Calculated properties

| formula | space group | system | functional | remark | log10 of the vacancies per host atom needed to trap half of the P (100 °C) | log10 of the vacancies per host atom needed to trap half of the P (400 °C) | log10 of the vacancies per host atom needed to trap half of the P (800 °C) |
|---|---|---|---|---|---|---|---|
| molybdenum silicide (MoSi<sub>2</sub>) | I4/mmm, no. 139 | P at a vacancy trap on the Si sublattice | PBEsol on rescaled r2SCAN geometries | not checked against measurements | -105.3 | -58.4 | -36.6 |
| nickel silicide (Ni<sub>3</sub>Si) | Pm-3m, no. 221 | P at a vacancy trap on the Ni sublattice | DFT (r2SCAN) | not checked against measurements; the small cell strains the interstitial, raising its energy | -56.6 | -31.6 | -20.0 |